First-principles data

Q: What does PBEsol ΔSCF on r²SCAN+rVV10 geometries give for a surface Si atom (bonded to 3 Co and Si, and to Cl and Ti of the adsorbate; level with the adsorbate-free surface's top heavy atom) beside reacted TiCl4 (split into Cl3Ti (on Co and Si) and Cl (on Co and Si)) on bare CoSi2(111), ending in a Si-Co-Si trilayer (coverage 0.91 per nm²) (remark: its lab check passed, but had no case like this; other products may be lower)?
A: The core-level Si 2p3/2 binding energy (from the Fermi level, calibrated to one measured line) is 99.76 eV and the core-level Si 2p3/2 binding-energy shift (relative to the substrate's own line) is 0.19 eV.